Calculated properties

crystal & space group & system & theory & remark & result & lab value \\
\hline
Ga3AlN4 & Pm & Ge substituting for Ga (site 1 of 3), 1 in 12 & PBEsol & - & cell parameter a 5.173 Å; unit cell dimension b 3.173 Å; lattice constant c 5.491 Å; average distance from the dopant site to its 4 nearest neighbors 1.899 Å; ΔV$_{atom}$/V$_{atom}$ 1.176 % & - \\
Si$_3$CGe$_2$ & P3m1, no. 156 & P$_{Ge}$ (site 1 of 2), 1 out of 8 & GFN1-xTB (tight binding) & - & electronic density of states near the Fermi level (within about 0.4 eV) 0.128 states/eV per atom & - \\
InAlNSb & P3m1, no. 156 & - & PBEsol & - & cell volume per atom 21.2 Å3/atom & - \\
Al3In2GaN6 & P1 & - & MACE-MPA-0 (machine-learned potential) & - & shear modulus (VRH average) 90.39 GPa; Young's modulus (Voigt–Reuss–Hill average) 229.5 GPa; frequency of the highest optical mode at Γ in the computed cell 686.6 cm-1; formation energy referenced to the Cm phases of AlGaN$_2$ and AlInN$_2$ -9.402 meV per atom; ν$_H$ 0.270; hardness (Vickers, empirical estimate) 13.65 GPa & - \\
Pt$_3$CuAl$_4$ & R3, no. 146 & neutral Vac$_{Cu}$, 32 atoms per supercell, pure elements as reference & PET-OMAD-S (machine-learned potential) & - & formation energy E$_f$ 0.45 eV & - \\
ordered Ta$_{0.6}$Nb$_{0.4}$ & C2/m, no. 12 & (001) surface, 5.1-Å-thick slab & LDA & - & mean nearest-neighbor separation 2.686 Å; film thickness measured between the outermost atomic centers 3.650 Å; min. internuclear distance 2.679 Å & - \\
Ti$_2$Ni$_2$PtSi & P2$_1$/m, no. 11 & - & PET-OMat-S (machine-learned potential) & - & enthalpy of formation -0.69 eV atom⁻¹ & - \\
FeB-type titanium monosilicide & - & neutral H$_{i}$, 32-site supercell & PW91 & - & electronic density of states near the Fermi level (within about 0.4 eV) 0.418 states/eV per atom & - \\
CoPtGeSi & Pmn2$_1$, no. 31 & - & PBEsol & - & cell parameter a 3.490 Å; unit cell dimension b 5.321 Å; lattice constant c 5.981 Å; crystal density 10.61 g/cm³; mean nearest-neighbor separation 2.349 Å; min. internuclear distance 2.328 Å & - \\
CuPt-ordered InGaAs2 & R3m & Pb substituting for In, 1 in 7 & MACE-MPA-0 (machine-learned potential) & - & ΔE$_{sub}$ 1.01 eV & - \\
VSnS$_2$Se$_2$ & Pm, no. 6 & two-dimensional crystal, 2 layers thick & LDA & doubtful & electron work function 5.78 eV & - \\
3C-carborundum & - & (110) surface, 10.8 Å thick hydrogen-passivated film & HSE06@PBE & - & calculated band gap E$_g$ 2.76 eV & bulk SiC (3C, F-43m): band gap 2.2 eV (bulk) \\
Sn$_3$PbO$_4$ & I4mm, no. 107 & - & PBE+D3(BJ) & - & calculated band gap E$_g$ 0.26 eV & - \\
HfGeSi$_2$O$_8$ & Pmmm, no. 47 & - & LAK & - & CBM effective mass 0.47 m₀ & - \\
Ti$_2$PdZn & P4mm, no. 99 & - & PBE & - & cell volume per atom 15.7 Å3/atom & - \\
WCu$_5$ & P6$_3$22, no. 182 & (10-10) surface, 3.9-Å-thick slab & PBEsol & - & electron work function 4.21 eV & - \\
hcp copper & - & neutral Vac$_{Cu}$, 36-atom supercell at +2% equibiaxial strain parallel to (0001), pure elements as reservoirs & EAM (force field) & - & formation energy E$_f$ 1.28 eV & Cu (fcc, Fm-3m): vacancy formation energy 1.28 eV \\
Co$_3$PtSi$_4$ & R3, no. 146 & - & PBE & - & electronic density of states near the Fermi level (within about 0.4 eV) 0.350 states/eV per atom & - \\
TiCo$_2$Hg & Fm-3m, no. 225 & (110) surface, 4.3-Å-thick slab & PBE & - & surface formation energy 1.40 J/m^2 & - \\
Au2Ag & - & (0001) film, about 14 Å thick ({111} on the underlying cubic axes), with Pd for the outermost Au & LDA & - & electron work function 5.59 eV & - \\
WSeTe & - & sheet & PBEsol & doubtful & electron affinity χ 3.86 eV & - \\
C14 Mg$_2$Y & P6$_3$/mmc, no. 194 & neutral Vac$_{Y}$, yttrium-rich, 36 atoms/cell & PBE & doubtful: it includes the strain energy of another functional's geometry & formation energy E$_f$ 1.83 eV & - \\
Fe$_3$Ni$_5$ & Amm2, no. 38 & - & PBEsol & - & net magnetization 1.33 μB per atom & - \\
KH$_2$OBr$_3$ & Pc, no. 7 & - & MS2 & doubtful: it includes the strain energy of another functional's geometry & enthalpy of formation -1.02 eV atom⁻¹ & - \\